Calculated properties

Ge2 Pb1 Si1 in R3m, No. 160; SevenNet-l3i5 (machine-learned potential); formation energy from the elements: 0.19 eV atom⁻¹
In1 Ni1 Pr4 in F-43m, No. 216; DFT (PBE); formation energy from the elements: -0.29 eV atom⁻¹
W4S7Te in P3m1; PBE+D3(BJ); formation energy from the elements: -0.81 eV atom⁻¹
As1 Ga1 In1 Sb1 in Pmm2, No. 25; PET-OMAD-S (machine-learned potential); formation energy from the elements: -0.14 eV atom⁻¹